Calculated properties

According to ωB97M-V/C-PCM//B3LYP-D4, the H₃PO₄-promoted aqueous-phase hydrolysis of the Si-Ge linkage in the SiH₂(GeH₃)-GeH₃ cluster representing SiGe (3 further explicit waters, etchant at 1 mol/L, direct path with no adduct) (remark: this method missed its lab check; a structure keeps a stray imaginary mode) has a free energy at 25 °C of the bond-cleaved intermediate with a new group on the centre, relative to the isolated reactants of 127.1 kJ mol⁻¹.
According to ωB97M-V/C-PCM//B3LYP-D4, the aqueous oxidation of the Si-Si bond of Si(SiH3)F2-SiH3 (a cluster model of silicon) by H2SO5 (3 further explicit waters, etchant at 1 mol/L, its parts already together, multistep oxidation) (remark: this method missed its lab check) has a Gibbs free energy of the intermediate (adduct) relative to the separated reactants at 25 °C of 80.5 kJ mol⁻¹, a free energy of the second transition state (Si–O bond forming, Si–Si and O–O bonds breaking, hydrogen transfer) with respect to the isolated reactants at 25 °C of 95.3 kJ mol⁻¹ and a free energy of the product complex with respect to the isolated reactants at 25 °C of -530.4 kJ mol⁻¹.
At the ωB97M-V/SMD//B3LYP-D4 level, the aqueous cleavage of the Si-Si bond of SiH-Si at a corner of a ten-atom cage cut from silicon and capped with H, as on a (111) face (a cluster model of silicon) by HF (3 further explicit waters, etchant at 1 mol/L, associative path) (remark: this method missed its lab check; a structure keeps a stray imaginary mode) shows a Gibbs free energy of the intermediate (adduct) relative to the separated reactants at 25 °C of 83.4 kJ mol⁻¹.
According to ωB97M-V/SMD//B3LYP-D4, H₃O⁺-promoted acid hydrolysis of the Si-Br bond of the halogen-etched Si model cluster Si(SiH₃)₃-Br in water (3 further explicit waters, etchant at 1 mol/L, associative path) (remark: this method missed its lab check; probably too high, as the hydronium must stay beside the bond) has a Gibbs free energy of the intermediate (adduct) relative to the separated reactants at 25 °C of 57.0 kJ mol⁻¹ and a free energy of the product complex with respect to the isolated reactants at 25 °C of 63.0 kJ mol⁻¹.